{"formula": "tetragonal (P42/nmc) HfO2 with Y on 6.25% of the cation sites and compensating vacancies on 1.56% of the O sites", "case": "clamped to the polar phase's (111) plane at +3% biaxial strain, in its own lowest orientation, one quasi-random Hf30Y2O63 cell", "xc": "HSE06 on r2SCAN+rVV10 geometries", "remark": "the same calculation in r2SCAN+rVV10 missed its lab check; the tetragonal cell is distorted, and is tetragonal only on average", "energy relative to the polar orthorhombic Pca2_1 film [meV per formula unit]": -2.2}
{"formula": "gaseous W(CO)5(SMe2)", "case": "name: pentacarbonyl(dimethyl sulfide)tungsten", "xc": "binary-encounter-Bethe (BEB) theory on G0W0 levels//ωB97X-D3(BJ)", "remark": "not checked against measurements", "Maxwell-averaged electron ionisation rate coefficient ⟨σv⟩ at Te = 2 eV [m³/s]": 1.7e-15, "Maxwell-averaged electron ionisation rate coefficient ⟨σv⟩ at Te = 3 eV [m³/s]": 9.4e-15, "Maxwell-averaged electron ionisation rate coefficient ⟨σv⟩ at Te = 5 eV [m³/s]": 4.8e-14, "Maxwell-averaged electron ionisation rate coefficient ⟨σv⟩ at Te = 10 eV [m³/s]": 2.2e-13}
{"formula": "amorphous Ga-Zn-O with Ga:Zn = 1:5", "case": "Zn atom (bonded to 3 O at 1.89 to 1.92 Å), melt-quench model no. 3, without defects", "xc": "r2SCAN with semicore states", "remark": "such values missed their lab check; a learned potential made the glass", "C_Q (e²qQ/h) of ⁶⁷Zn [MHz]": 53.9}
{"formula": "gas-phase dissociative electron attachment e⁻ + BMe2(NHtBu) → BMe2⁻ + NHtBu", "xc": "CCSD(T)//ωB97X-D3(BJ)", "remark": "not checked against measurements", "thermochemical reaction threshold ΔE(0 K) [eV]": 5.38}
{"formula": "amorphous In-Ga-O with In:Ga = 1:5", "case": "O atom (bonded to 4 Ga; 2.43 Å from the defect) at an O vacancy (charge +2; the missing O was bonded to 1 In and 2 Ga; nearest metals Ga at 2.2 Å, Ga at 2.4 Å, Ga at 2.8 Å, Ga at 2.8 Å and In at 2.9 Å)", "xc": "r2SCAN", "remark": "such values missed their lab check; a learned potential made the glass", "¹⁷O quadrupolar coupling constant C_Q [MHz]": 3.51, "ηQ": 0.49}
{"formula": "the reaction Si2H6* → 2 SiH3* on Ir(111) precovered with 2.5 Me-amd per nm²", "case": "1.61 nm² cell, Me-amd: N,N'-dimethylacetamidinate", "xc": "rev-vdW-DF2", "remark": "this method missed its lab check on clean surfaces' barriers; a bond is so stretched that an adsorbate may be little more than its pieces; the path may rise further; only an estimate, as no saddle converged", "activation energy of the reverse reaction from the separately adsorbed products [eV]": 4.22}
{"formula": "Si", "case": "H-Se pair (H_i–Se_Si), lowest-energy structure taken separately for each charge", "xc": "r2SCAN", "lowest eigenvalue of the elastic dipole tensor in charge state +1, with the Fermi level at the VBM (positive for lattice expansion) [eV]": 4.2, "intermediate principal value of the elastic dipole tensor (positive = expansive) for charge state +1, Fermi level at the VBM [eV]": 4.2, "largest principal value of the elastic dipole tensor in charge state +1 with the Fermi level at the VBM (positive for lattice expansion) [eV]": 9.0}
{"formula": "AlN(0001), with NH2 on three in four of the top Al atoms and NH3 on the rest, then modified (NH2 replaced by F: 1.0 per nm²)", "case": "recoil ejection of AlF from the surface, centre-of-mass kick of 15.69 eV on AlF along the outward normal, anchored by 3 Al-N bonds, Al 2.52 Å under the highest atom, 1.00 nm² cell, 0 K, one trajectory, fragment defined as the kicked atoms plus attached ligands, excluding any that came off", "xc": "r2SCAN molecular dynamics", "remark": "may be off, as the trajectory didn't conserve energy well", "KE_⊥ of the departing fragment at 6.7 fs [eV]": 13.99, "KE_⊥ of the departing fragment at 13.72 fs [eV]": 10.46, "KE_⊥ of the departing fragment at 21.63 fs [eV]": 6.87, "KE_⊥ of the departing fragment at 33.61 fs [eV]": 3.37, "KE_⊥ of the departing fragment at 48.61 fs [eV]": 2.06, "KE_⊥ of the departing fragment at 66.61 fs [eV]": 1.41}
{"formula": "Si vacancy near the interface of nitrided SiO2 on Si0.75Ge0.25(110) strained to Si", "case": "2.7 Å from interface 1 on the Si0.75Ge0.25 side, at a site with 2 Ge and 2 Si nearest neighbours", "xc": "r2SCAN", "remark": "one site in one model; one charge is only metastable; a nearby site is lower; a lower state of another sort isn't counted; the defect moves or rebonds away from this site; includes a wider rearrangement of the stack; its rebonding leaves an atom further out short of a bond; not converged with the cell's size; the same calculation in HSE06 missed its lab check", "defect transition level (+1/0) above EV of Si0.75Ge0.25 [eV]": -0.18}
{"formula": "bare Ta(110)", "case": "surface Ta atom (bonded to 2 H and 10 Ta; level with the adsorbate-free surface's top heavy atom; one of 2 alike) beside reacted SiH3(NiPr2) (split into C6H14NSi (on Ta) and 3 × H (on Ta)), coverage 0.81 per nm²", "xc": "r2SCAN on r2SCAN+rVV10 geometries", "remark": "other products may be lower", "ground-state q_Bader(Ta) [e]": 0.32, "q_Bader(Ta) with the core hole (hole charge included) [e]": -0.40, "spread of initial-state Ta 4f7/2 binding-energy shifts over like sites (maximum minus minimum) [eV]": 0.10}
{"formula": "m-HfO2", "case": "Ta-N pair (TaHf–NO), charge +1, spin 1/2, on the O site with 3 Hf at a mean 2.08 Å, about C1 symmetry, nucleus: Ta with 6 O at 1.94 to 2.17 Å and 1 N at 2.02 Å, part of the defect, 2.02 Å from the atom with the most spin", "xc": "HSE06", "remark": "transition-metal guests' couplings missed their lab check; this charge is never the stable one; the PAW potential made test molecules' isotropic parts too large; the isotropic part lacks core polarization; in a test radical the isotropic part was over 25% off the all-electron value", "smallest-magnitude principal value of the ¹⁸¹Ta hyperfine coupling tensor [MHz]": -69.1, "principal ¹⁸¹Ta HFCC (second largest in magnitude) [MHz]": -73.2, "tantalum-181 principal hyperfine parameter of greatest magnitude [MHz]": -81.3}
{"formula": "bare (100)-oriented germanium surface with asymmetric dimers in a primitive (2×2) pattern", "case": "F atom (bonded to C; one of 6 alike) of intact adsorbed hexafluoroacetylacetone (enol), coverage = 0.78/nm2", "xc": "PBEsol ΔSCF on r2SCAN+rVV10 geometries", "remark": "not checked against measurements", "core-level F 1s binding-energy shift relative to F bonded to C in gaseous Hhfac, a mean over 6 such atoms [eV]": -2.26}